Benchmark for Ba2SiS4 (Pnma)

### Density
| source | value | notes |
|---|---|---|
| lab | 3.93 g/cm³ | orthorhombic, X-ray density |
| lab | 3.88 g/cm³ | orthorhombic, direct density measurement |
| lab | 3.936 g/cm³ | orthorhombic, single crystal, X-ray density |
| r²SCAN | 3.85 g/cm³ | calculated |
| r²SCAN+rVV10 | 3.94 g/cm³ | calculated |
| r²SCANh | 3.86 g/cm³ | calculated |